TaNbC2 [P-6m2]
functional: DFT (PBEsol)
bulk modulus K: 327 GPa

Ca2FeNiO6 [P4/mmm]
functional: PET-OMat-S (machine-learned potential)
bulk modulus K: 120 GPa

ScGaO3 [Pm-3m]
functional: DFT (PBE)
bulk modulus K: 185 GPa

tetragonal rutile tin dioxide, TiO2 (rutile) type input geometry
functional: DFT (PBEsol)
bulk modulus K: 198 GPa
experiment: bulk modulus = 205 GPa

HgZnSeTe [R3m]
functional: DFT (PBE)
bulk modulus K: 41 GPa

Co4InGa [P-6m2]
functional: MACE-MPA-0 (machine-learned potential)
bulk modulus K: 167 GPa

WZ indium phosphide
functional: WC
bulk modulus K: 65 GPa
experiment: InP (cubic, F-43m): bulk modulus = 71 GPa

B2 SiRu
functional: DFT (PBE)
bulk modulus K: 255 GPa